DFT results

GaAlO3 (space group R-3), (11-20) surface, 9.8 Å film by DFT-PBEsol → IP 7.09 eV
SnSiO4 (space group I41/amd), (110) surface, 4.6 Å film by DFT-PBE → IP 7.89 eV
wurtzite GaP, (112̄0) slab, 3.8 Å thick layer by DFT-PBE → IP 5.67 eV [experimental value: GaP (F-43m): ionisation energy 6 eV (approximate)]
hexagonal diamond Si, (101̄0) slab, film thickness: 9.9 Å, termination: H by PW91 → IP 4.64 eV
InAlGa₂P₄ (space group Cm, #8), (010) slab, 5.9 Å thick layer by DFT-PBE → IP 5.63 eV
α-MoO₃ (space group Pnma, #62), nanosheet, thickness of 2 layers by DFT-PBEsol → IP 8.11 eV [experimental value: MoO3 (Pnma): ionisation energy 9.5 eV]
alpha-cristobalite-like CO₂ (space group P4₁2₁2, #92), (100) slab, 4.0 Å thick layer by DFT (LDA) → IP 8.27 eV
Bi₂Sb₂Se₃STe₂ (space group Pm, #6), nanosheet, thickness of 2 layers by HSE06+D3(BJ) (remark: doubtful) → IP 5.65 eV
CsI, (110)-oriented slab, thickness of about 10 Å, with substitution of the outermost Cs by Tl by DFT-PBE → IP 5.60 eV
MgZrN2 (space group R-3m), (11-20) surface, 8.0 Å film by DFT-PBEsol → IP 3.50 eV
alpha-PtO₂ (space group P3̄m1, #164), nanosheet, thickness of 4 layers by DFT (LDA) → IP 7.39 eV
Al₂GeSiO₇ (space group Cm, #8), (010) slab, 3.9 Å thick layer by DFT-r2SCAN (remark: doubtful: the cell's symmetry or starting geometry may have kept it from a lower structure) → IP 5.96 eV
Pt₂TeS₃, nanosheet by DFT-PBE → IP 5.72 eV
MgIn₂Se₄ (space group R3̄m, #166), nanosheet, thickness of 2 layers by DFT (LDA) → IP 5.52 eV
Ga₃Al₂Sb₅ (space group R3m, #160), (112̄0) slab, 8.7 Å thick layer by LAK → IP 4.80 eV
Ba₂Te₃ (space group I4₁md, #109), (110) slab, 7.0 Å thick layer by rSCAN → IP 4.36 eV